r2SCAN predicts that a neutral vacant Pd site (site 3 of 4) in triclinic Zr₃Pd₄Sb₄ (space group P1, #1) (33-atom supercell) has a mean radial displacement of the defect's first coordination shell (positive outward) of -0.043 Å and a largest displacement of a host atom of 0.192 Å.